Simulation summary

Compound  Space group  System  Method  Remark  Result
L12 TiIr3  Pm-3m  -  optPBE-vdW  -  electronic DOS in a window of about ±0.4 eV centered on the Fermi energy 0.780 states/eV per atom
NbK₃O₂S₂  Fmm2, orthorhombic  -  MS-PBEl  doubtful: it includes the strain energy of another functional's geometry  E_f -1.8 eV per atom
Ti2WMn3  P4/mmm  -  PBEsol  -  electronic DOS in a window of about ±0.4 eV centered on the Fermi energy 0.678 states/eV per atom; spin polarisation near the Fermi level -16.05 %; largest on-site spin moment 0.502 Bohr magnetons
ordered Mg₀.₅Cd₀.₅Se₀.₅Te₀.₅  Cc, monoclinic  -  LDA  -  harmonic average of the effective mass of holes over crystal directions 0.263 m₀
Pt₅Y₄Ca  -  thin (101)-oriented layer, about 10 Å thick ({510} on the underlying cubic axes), with Ni for the outermost Pt  BLYP  -  E_vac − E_F 2.6 eV
SnLa₃O₃  C2/m, monoclinic  Ga_{Sn}, 1 in 4  PBEsol  doubtful: the average over energy may be far from the value at the Fermi level itself, and can even change the other way  electronic DOS in a window of about ±0.4 eV centered on the Fermi energy 0.244 states/eV per atom
Au₁₈Mn₂TaHf₃  I4mm, tetragonal  -  r2SCAN  -  V/N 18 Å³ per atom
Cu₂Pt₂Y (100) surface  I4/mmm, tetragonal  5.6 Å film  r²SCAN+SOC  -  E_vac − E_F 3.8 eV
Al₃Ni₅  Cmmm, orthorhombic  -  PBEsol  -  E_f -0.6 eV per atom
double perovskite IrLa₂NaO₆  -  Liᵢ (q = 0), 40-atom cell  vdW-DF2  -  total magnetization of the cell 7 Bohr magnetons; largest on-site spin moment 1.028 Bohr magnetons
Bi₂MgO₆ (001) surface  P4₂/mnm, tetragonal  4.9 Å film  LDA  -  ionization energy 6.9 eV
NbTa₄Hf₃C₈  Cm, monoclinic  Nb_{Hf} (q = 0) (site 2 of 3), 48-atom cell, from the pure elements  MACE-MPA-0 (machine-learned potential)  -  defect formation enthalpy ΔH_f 1.0 eV
Al₈Ni₄Co₂RuIr  Fmm2, orthorhombic  -  PBEsol  doubtful  largest on-site spin moment 0.233 Bohr magnetons
AuHfN  R3̄m, rhombohedral  -  MGGAC  -  calculated band gap E_g 0.0 eV
Mo₅V₃  P4/mmm, tetragonal  Ti_{V} (site 2 of 2), 16.7% Ti  LDA  -  electronic DOS in a window of about ±0.4 eV centered on the Fermi energy 0.707 states/eV per atom
FeRh5Ga4  P4/mmm  (110) surface, 4.2 Å film  PBEsol  -  surface energy 1.8 J m⁻²